[PBE] Zn2Ni5Fe3 (P4/mmm): magnetic moment per atom = 1.0 μ_B/atom
[MACE-MPA-0+D3(BJ) (machine-learned potential)] ScAgTi2O6 (I-42m): E_f = -2.8 eV/atom
[PW91] ordered In0.5Ga0.5S, two-dimensional crystal, on the lattice of InGaSe2 (remark: doubtful): orientationally averaged effective hole mass (harmonic average) = 2.364 m0
[PET-OMat-S (machine-learned potential)] ordered Ga0.8Al0.2P (R3m), -0.75% biaxial strain in the (0001) plane: volume = 21 Å3/atom